DFT results

Au$_{2}$CuMn [Pmmn, No. 59] | DFT (r2SCAN) | electronic density of states N(E$_{F}$) with SO coupling: 0.36 per eV per atom
Zr2Be2Tl [Cmmm] | DFT (r2SCAN) | electronic density of states N(E$_{F}$) with SO coupling: 0.47 per eV per atom